{"compound": "missing silicon atom with added H near the interface of amorphous SiO2 on amorphous InGaZnO4", "system": "1.8 Å into the amorphous SiO2 from interface 1", "method": "TASK", "remark": "one site in one model; includes a wider rearrangement of the stack; the same calculation in HSE06 missed its lab check", "(+1/-1) charge transition level above the VBM of amorphous InGaZnO4 [eV]": 1.85}